Calculated properties

Mg3P2 (C2/m), -2.4% biaxial strain in the (001) plane
functional: DD-PBE0
computed smallest direct gap: 2.453 eV
measured: unstrained Mg3P2 (Ia-3): band gap 1.6 eV (approximate value)